Simulation summary

## Zr2FeSi2 (C2/m, no. 12), neutral V_Fe, 30-atom cell, from the pure elements
SevenNet-l3i5 (machine-learned potential) results
defect formation enthalpy ΔHf: 1.61 eV

## Ti2Au2AlGa3 (Fmmm, no. 69)
DFT-r2SCAN results
density ρ: 9.515 g/cm^3
average nearest-neighbor distance: 2.777 Å
cell length a: 7.692 Å
lattice constant b: 8.012 Å
cell length c: 8.222 Å
average bond length from Al to its 12 closest atoms: 2.820 Å

## In5GeSe2S2 (C2/m, no. 12)
DFT-PBEsol results
theoretical E_gap: 0.00 eV

## Hf5C4N (Immm, no. 71)
PET-OMat-S (machine-learned potential) results
cell volume per atom: 12.4 A^3/atom